First-principles data

formula; space group; method; density of states within about 0.4 eV of the Fermi energy [states/eV per atom]
ScTe; No. 194; OFR2; 0.691